DFT results

crystal & symmetry & functional & result \\
\hline
tetragonal La₂PdGa₇ & P4mm & r2SCAN & Ga 4s PDOS per atom integrated over occupied states 1.0; band center ε_4s − EF of occupied Ga states -6.68 eV; Ga 4p PDOS per atom integrated over occupied states 2.0; band center ε_4p − EF of occupied Ga states -3.46 eV \\
Ag8Te & I4/mmm & r2SCAN & Ag 4d PDOS per atom integrated over occupied states 9.9; band center ε_4d − EF of occupied Ag states -4.72 eV; Te 5s PDOS per atom integrated over occupied states 1.9; band center ε_5s − EF of occupied Te states -11.86 eV; Te 5p PDOS per atom integrated over occupied states 4.7; band center ε_5p − EF of occupied Te states -3.79 eV \\